Computed values

compound  theory  remark  site-to-site variation (standard deviation) of the +1/0 defect level [eV]  site-to-site variation (standard deviation) of the 0/-1 defect level [eV]  standard deviation over sites of the (+1/0) transition level above the valence band maximum [eV]  standard deviation over sites of the (0/-1) transition level above the valence band maximum [eV]
nitrogen-on-oxygen substitutional defect in InGaZnO₄ (amorphous, 270 K/ps cooling)  r2SCAN  a learned potential made the glass; not checked against measurements, and a related check on crystals missed; a single hole may be bound too weakly  0.39  0.35  0.39  0.34